rock-salt InN [Fm-3m] was studied in DFT (PBEsol), where its unit cell dimension a equals 4.650 Å. Within GFN1-xTB (tight binding), Sb substituting for S in NbWS2Se2 [P-6m2] (12.5% Sb) (remark: doubtful: it relaxed to a cell whose proportions differ from the given one's by over 8%) is found to have an electronic density of states near the Fermi level (within about 0.4 eV) of 0.457 states/eV per atom.